Calculated properties

At the LDA level, ordered Ge0.5Si2.5N4 (No. 6) shows a calculated minimum direct band gap of 3.967 eV.

According to PET-OMAD-S+D3(BJ) (machine-learned potential), BiSbSe2Te (No. 160) (uniaxial strain ∥ [1-100]: -2%) has a strain energy of 1.881 meV/atom and a longitudinal stress in uniaxial tension (+) or compression (−) of -1.003 GPa.

According to PET-OMat-S (machine-learned potential), zeta-dimanganese nitride (No. 60) (uniaxial strain ∥ [001]: +1.2%) has a mean atomic volume of 9.8 Å3/atom.

At the HSE03 level, manganese(II) telluride (No. 194) (-1.5% (0001) biaxial strain) shows a magnetization M of 0.00 μ_B/atom.